Ag₂MgSiTe₄ (#121) by HSE → calculated band gap 1.4 eV
GeLaPdSi (#38) by HSE → calculated band gap 0.0 eV
BaFeO₆Te(112̄0) surface (#149), film thickness 5.1 Å by HISS → calculated band gap 3.8 eV
MoW₅(110) surface (#123), film thickness 4.5 Å by HSE → calculated band gap 0.0 eV
CdSb₂Sn(110) surface (#122), film thickness 18.4 Å by HISS+SOC → calculated band gap 0.6 eV
InO₈V₂Y(100) surface (#119), film thickness 3.5 Å by HISS → calculated band gap 4.6 eV
Nb3Au2 (I4/mmm), (110) surface, 7.2 Å film by HISS → calculated band gap 0.0 eV
B₄La₂Mn₅ (#69) by BEEF-vdW → calculated band gap 0.0 eV
Pb6STe5 (P-3m1), (10-10) surface, 11.7 Å film by HSE → calculated band gap 0.9 eV
AgCu₅Ni₂(110) surface (#25), film thickness 10.4 Å by HSE → calculated band gap 0.0 eV
Ga2BN3 (Imm2), (100) surface, 4.4 Å film by r2SCAN+rVV10 → calculated band gap 1.4 eV
Cu₃Hf (#59) by HSE → calculated band gap 0.0 eV
ScBi2AlO6 (P21/c) by HISS → calculated band gap 4.2 eV
Ag4Sn (I4/m), (110) surface, 9.2 Å film by HSE → calculated band gap 0.0 eV
BiIrTe (#198) by HSE12 → calculated band gap 1.2 eV
Cu₂In₄Sr₃(110) surface (#12), film thickness 8.6 Å by HSE → calculated band gap 0.0 eV
NaRhS₂(112̄0) surface (#164), film thickness 10.8 Å by HSE12s → calculated band gap 1.4 eV
ZnHfN2 (P3m1), (11-20) surface, 4.8 Å film by HSE12 → calculated band gap 3.0 eV
AlNZr₃(110) surface (#63), film thickness 9.6 Å by HSE → calculated band gap 0.0 eV
HfPd₅Sc₄(110) surface (#123), film thickness 9.2 Å by HSEsol → calculated band gap 0.0 eV
Hf₆Sn₂Zn (#189) by r2SCAN+SOC → calculated band gap 0.0 eV
CmAs, thin film exposing the (001) face, thickness ≈ 12 Å, Y substituted for the outermost Cm by TM → calculated band gap 0.0 eV
Ge₃Zr(001) surface (#63), film thickness 9.6 Å by HISS → calculated band gap 0.0 eV
FeSbSe (#14) by HSE → calculated band gap 1.2 eV
Al₃Ir₂NiY₃(101̄0) surface (#189), film thickness 12.0 Å by HSE → calculated band gap 0.0 eV
In5Cl3I2 (C2/m), (100) surface, 6.3 Å film by GW (G0W0@PBEsol) → calculated band gap 3.7 eV
Y3Pt2Ni (P21/m) by HSE → calculated band gap 0.0 eV
In₂N₃Sc(101̄0) surface (#164), film thickness 8.5 Å by GGA-PBEsol → calculated band gap 0.0 eV
BiF₆Fr₂, thin film exposing the (101̄1) face, roughly 8 angstroms thick, using the ordered phase's crystallographic axes, outermost fluorine atoms replaced by chlorine by HISS → calculated band gap 0.0 eV
Al₂O₆PbZr(112̄0) surface (#164), film thickness 5.2 Å by HISS+SOC → calculated band gap 3.4 eV
Co₂MoTi₃ (#123) by HISS → calculated band gap 0.0 eV
Sb₃Sc₂Y(100) surface (#139), film thickness 6.3 Å by HSE → calculated band gap 0.0 eV